DFT results

At the PBEsol on r2SCAN geometries level, Si_i in Ta2N (space group P-31m, No. 162) (remark: not checked against measurements; it pushes an atom of N off its site) shows a dissolution energy of Si, referenced to bulk Si of 4.24 eV.